When Bi3S4Cl in No. 12 is calculated with DFT (r2SCAN), the E_form is -0.5 eV atom⁻¹. When ScTi2B4C in No. 166 is calculated with DFT (r2SCAN), the E_form is -1.0 eV atom⁻¹.